Simulation summary

[DFT (r2SCAN)] Al [Fm-3m], Cd diffusion via vacancies, on Al's site, paired with a vacancy of Al: magnetic moment of Cd (at the transition state) = 0 μB, relaxation volume (at the transition state) = 6.4 Å³, shortest Cd-Al distance (at the transition state) = 2.82 Å
[DFT (r2SCAN)] MoSi₂ [I4/mmm], diffusion of interstitial Cd: magnetic moment of Cd (in the lowest state) = 0 μB, relaxation volume (in the lowest state) = 27.1 Å³, shortest Cd-Si distance (in the lowest state) = 2.52 Å, shortest Cd-Mo distance (in the lowest state) = 2.69 Å